Computed values

Boltzmann equation in PET-MAD, on a structure that the potential relaxed and DFT didn't, with Ga's mass set to 50.9 predicts that cubic In$_3$GaO$_6$ (Ia-3, no. 206) (temperature: 300, mass of: Ga, mass: 50.9) has an average κ$_L$ at 300 K (MLIP, BTE, one element's mass modified) of 7.42 W m-1 K-1, a lattice thermal conductivity along the most conductive direction at 300 K from the Boltzmann transport equation (machine-learned potential, atomic mass of one element changed) of 7.42 W m-1 K-1, a smallest principal value of the MLIP-based BTE lattice thermal conductivity tensor at 300 K with the mass of one element artificially altered of 7.42 W m-1 K-1, a ratio of κ$_{ph}$ along the most conductive direction to that along the least conductive at 300 K with one element assigned a different mass (Boltzmann transport, ML force field) of 1.00, a MLIP-BTE mean phonon thermal conductivity κ$_{ph}$ at 300 K with no isotopic disorder and the atomic mass of one element replaced of 7.43 W m-1 K-1 and a phonon ⟨Γ/ω⟩ at 300 K (MLIP, BTE, modified mass for one element) of 2.26 %.

r2SCAN+D4 predicts that trigonal SbTe (P-3m1, no. 164) has a V/N of 32.7 Å3/atom.

r2SCAN predicts that cubic Ca$_6$HfS$_8$ (Fm-3m, no. 225) has a calculated band gap of 2.68 eV.

Boltzmann equation in r2SCAN+rVV10, with Ag's mass set to 63.5 gives tetragonal Ag$_2$InGaTe$_4$ (I-4, no. 82) (temperature: 300, mass of: Ag, mass: 63.5) an orientation-averaged phonon thermal conductivity at 300 K from the Boltzmann transport equation using r²SCAN and a modified mass for one element of 1.84 W m-1 K-1, a largest principal value of the r2SCAN BTE lattice thermal conductivity tensor at 300 K with the mass of one element artificially altered of 1.89 W m-1 K-1, a smallest principal component of the lattice thermal conductivity tensor at 300 K from the Boltzmann transport equation with r²SCAN and a modified mass for one element of 1.74 W m-1 K-1, a lattice thermal conductivity anisotropy κ$_{max}$/κ$_{min}$ at 300 K with one element's mass changed (BTE, r2SCAN) of 1.08, a direction-averaged κ$_L$ at 300 K without isotope scattering (r2SCAN phonon BTE, modified atomic mass for one element) of 1.85 W m-1 K-1 and an average frequency-normalised phonon broadening at 300 K from Boltzmann transport in r2SCAN with a modified mass for one element of 3.48 %.